Simulation summary

| Compound | System | Theory | Largest C-Ga-N angle [degrees] | Smallest C-Ga-O angle [degrees] | Largest C-Ga-O angle [degrees] | N-Ga-O angle [degrees] |
|---|---|---|---|---|---|---|
| gaseous GaMe2(dmae)⁺ | doublet, cation of: (2-dimethylaminoethoxo)dimethylgallium | ωB97X-D3(BJ) | 121 | 97 | 138 | 90 |